YHf2N3, (11-20) film, about 10 Å thick (on the ordered crystal's own axes); HSE06 hybrid DFT; calculated band gap 0.0 eV
rhombohedral Pb<sub>3</sub>Sn<sub>2</sub>S<sub>2</sub>Se<sub>3</sub> (space group R3m); HSE06 hybrid DFT; calculated band gap 0.3 eV